DFT results

At the hybrid DFT (HSE06) level, ClLa₅OsS₃ in R3m shows a computed VBM–CBM gap of 0.00 eV. According to rev-vdW-DF2, chlorine nitrate (NO₃Cl) in P2₁ has a computed VBM–CBM gap of 2.90 eV. According to hybrid DFT (HSE06), Mo₃SSe₄Te in P3m1 has a computed VBM–CBM gap of 0.00 eV. According to r2SCANh, CdGe₂Na₂S₆ in Cc has a computed VBM–CBM gap of 3.47 eV.